Simulation summary

crystal, space group, case, method, remark, result
BaSrHfSnO6, P4_2/mmc, -, PBE0@PBE, -, calculated band gap 6.01 eV
MoCrBi4, C2, "+3% uniaxial strain along [001], other dimensions held", DFT (PBEsol), -, net magnetic moment 0.00 μB per atom
luzonite-type Ga3InN4, -, -, PET-OMAD-S (machine-learned potential), -, shear modulus (Hill average) 82.59 GPa; Young's modulus (Hill average) 212.4 GPa; elastic constant C11 233.5 GPa; elastic constant C12 131.3 GPa; elastic constant C44 114.0 GPa; Poisson's ratio (Hill average) 0.286
Pt4GeSi3, Pmc2_1, -2% axial strain in the [010] direction, r2SCAN meta-GGA, -, longest distance from Ge to its first shell of neighbours 2.946 Å; mean transverse strain 0.706 %
Hf5VC4, P-3m1, -, LAK, doubtful: it includes the strain energy of another functional's geometry, formation energy -0.66 eV per atom
InGaN2, R-3m, pressurized to 16 GPa, GFN1-xTB (tight binding), -, volume 11.3 Å³ per atom
GeSi3C4, P3m1, "+1.5% biaxial strain in (0001), no Poisson relaxation", MS2, -, calculated band gap 2.28 eV
Zn2SSe, P6_3mc, -, DFT (PBEsol), -, density 4.826 g/cm³; mean distance to the nearest neighbour 2.353 Å